Simulation summary

According to DFT (PBEsol), Mn3SnGe2 (manganese tin germanide) (#191) has a density of states within about 0.2 eV of the Fermi level of 0.493 states/eV per atom, a spin polarisation near the Fermi level of -15.35 %, a largest spin moment on one atom of 1.990 μB, a magnetocrystalline anisotropy (positive for an easy axis) of 0.071 meV/atom, a magnetocrystalline anisotropy per volume (positive for an easy axis) of 0.734 MJ/m³ and an orbital moment of the most magnetic element of 0.027 μB.